{"compound": "interstitial H in amorphous In-Sn-Zn-O with an In:Sn:Zn atomic ratio of 3:1:2", "system": "145-atom sample no. 3", "method": "DD-PBE0", "remark": "a learned potential made the glass; the activation energy is too high, to judge by measurements on In-Ga-Zn oxides", "long-range migration barrier from the lowest-energy site, charge state +1 [eV]": 1.17}